| formula | theory | remark | result |
|---|---|---|---|
| the reaction CHCHCHCHC* → CCHCHCHC* + H* on Rh(111) | harmonic transition-state theory on rev-vdW-DF2 | this method missed its lab check on barriers | log10(kf/s⁻¹) at 200 °C 10.6; log10(kf/s⁻¹) at 300 °C 11.1; log10(kf/s⁻¹) at 400 °C 11.6; common logarithm of the rate constant of the back reaction in s⁻¹ per site, at 300 °C and unit coverages 7.6 |
| SiH2OC(CF3)(CHC(CF3)(O))* → SiHOC(CF3)(CHC(CF3)(O))* + H* on Cu(111) | harmonic transition-state theory on r2SCAN+rVV10//rev-vdW-DF2 | the same calculation in rev-vdW-DF2 missed its lab check on barriers | log10(kf/s⁻¹) at 200 °C 11.7; log10(kf/s⁻¹) at 300 °C 11.8; log10(kf/s⁻¹) at 400 °C 11.9; common logarithm of the rate constant of the back reaction in s⁻¹ per site, at 300 °C and unit coverages 10.5 |
| reaction Mo(CH2CHCH2)Cp(CO)2* + O* → Mo(CH2CCH2)Cp(CO)2* + OH* on Mo(111) | harmonic transition-state theory on r2SCAN+rVV10//rev-vdW-DF2 | the same calculation in rev-vdW-DF2 missed its lab check on barriers | lg(kf/s⁻¹) at 200 °C, site-normalised, unit coverages 1.2; lg(kf/s⁻¹) at 300 °C, site-normalised, unit coverages 3.3; lg(kf/s⁻¹) at 400 °C, site-normalised, unit coverages 4.8; common logarithm of the rate constant of the back reaction in s⁻¹ per site, at 300 °C and unit coverages -4.3 |
| CNH2(ads) → NH2(ads) + C(ads) on Si-terminated NbSi2(10-12) | harmonic transition-state theory on rev-vdW-DF2 | this method missed its lab check on barriers; the surface itself rearranges | log10(kf/s⁻¹) at 200 °C 1.6; log10(kf/s⁻¹) at 300 °C 3.6; log10(kf/s⁻¹) at 400 °C 5.0 |
| the reaction CH2* + O* → CH* + OH* on Ru(10-15) | harmonic transition-state theory on optB88-vdW//rev-vdW-DF2 | the same calculation in rev-vdW-DF2 missed its lab check on barriers | lg(kf/s⁻¹) at 200 °C, site-normalised, unit coverages 0.1; lg(kf/s⁻¹) at 300 °C, site-normalised, unit coverages 2.4; lg(kf/s⁻¹) at 400 °C, site-normalised, unit coverages 4.0; common logarithm of the rate constant of the back reaction in s⁻¹ per site, at 300 °C and unit coverages 0.7 |
| formation of cyclo[CCHCHCHCHCH]* and H* from C6H6* on the (111) surface of Ir | harmonic transition-state theory on r2SCAN+rVV10//rev-vdW-DF2 | the same calculation in rev-vdW-DF2 missed its lab check on barriers | log10(kf/s⁻¹) at 200 °C 2.6; log10(kf/s⁻¹) at 300 °C 4.6; log10(kf/s⁻¹) at 400 °C 5.9; common logarithm of the rate constant of the back reaction in s⁻¹ per site, at 300 °C and unit coverages 7.1; base-10 logarithm of the reactive sticking coefficient at 300 °C 0.0 |
| NHNH_ad → 2 NH_ad on N/Ti-terminated TiN(100) | harmonic transition-state theory on rev-vdW-DF2 | this method missed its lab check on barriers | log10(kf/s⁻¹) at 200 °C -2.1; log10(kf/s⁻¹) at 300 °C 0.8; log10(kf/s⁻¹) at 400 °C 2.8; common logarithm of the rate constant of the back reaction in s⁻¹ per site, at 300 °C and unit coverages -0.6; base-10 logarithm of the reactive sticking coefficient at 300 °C 0.0 |
| MoOCl* → MoCl* + O* on the Mo/N-terminated β-Mo2N(001) surface | harmonic transition-state theory on optB88-vdW//rev-vdW-DF2 | the same calculation in rev-vdW-DF2 missed its lab check on barriers | log10(kf/s⁻¹) at 200 °C -5.0; log10(kf/s⁻¹) at 300 °C -1.8; log10(kf/s⁻¹) at 400 °C 0.4; common logarithm of the rate constant of the back reaction in s⁻¹ per site, at 300 °C and unit coverages 7.8 |
| *HCHO → *CH2 + *O on Al3Ta(110) (Al-terminated) | harmonic transition-state theory on RPBE//rev-vdW-DF2 | - | log10(kf/s⁻¹) at 200 °C 10.9; log10(kf/s⁻¹) at 300 °C 11.3; log10(kf/s⁻¹) at 400 °C 11.6; common logarithm of the rate constant of the back reaction in s⁻¹ per site, at 300 °C and unit coverages -2.2; base-10 logarithm of the reactive sticking coefficient at 300 °C -0.1 |
| the reaction SiF2* → SiF* + F* on Si-terminated TaSi2(10-12) | harmonic transition-state theory on RPBE//rev-vdW-DF2 | the surface itself rearranges | log10(kf/s⁻¹) at 200 °C 5.5; log10(kf/s⁻¹) at 300 °C 6.6; log10(kf/s⁻¹) at 400 °C 7.4; common logarithm of the rate constant of the back reaction in s⁻¹ per site, at 300 °C and unit coverages 5.9; base-10 logarithm of the reactive sticking coefficient at 300 °C 0.0 |
| transfer of one I atom from adsorbed cyclo[C(CH2CH3)(SiI)CHCHCHCH] to the surface, giving cyclo[C(CH2CH3)(Si)CHCHCHCH]*, on the silicon-terminated (111) facet of NiSi2 | harmonic transition-state theory on rev-vdW-DF2 | this method missed its lab check on barriers | log10(kf/s⁻¹) at 200 °C 10.7; log10(kf/s⁻¹) at 300 °C 11.0; log10(kf/s⁻¹) at 400 °C 11.2; common logarithm of the rate constant of the back reaction in s⁻¹ per site, at 300 °C and unit coverages 11.1 |
| ALD surface step RhCl* + H* → Rh* + HCl* on the Al/Rh-terminated RhAl(110) slab | harmonic transition-state theory on RPBE//rev-vdW-DF2 | - | lg(kf/s⁻¹) at 200 °C, site-normalised, unit coverages 1.4; lg(kf/s⁻¹) at 300 °C, site-normalised, unit coverages 3.6; lg(kf/s⁻¹) at 400 °C, site-normalised, unit coverages 5.2; common logarithm of the rate constant of the back reaction in s⁻¹ per site, at 300 °C and unit coverages 11.9 |